{"compound": "monoclinic ordered Hf0.4Zr0.6N", "space_group": "C2/m", "method": "PET-OMat-S (machine-learned potential)", "lowest optical phonon at the zone centre (negative if imaginary) [cm⁻¹]": 101.8}
{"compound": "rutile germanium(IV) oxide", "system": "+1.12% shear deformation between [110] and [001]", "method": "rigid-ion Morse (force field)", "lowest optical phonon at the zone centre (negative if imaginary) [cm⁻¹]": 217.1}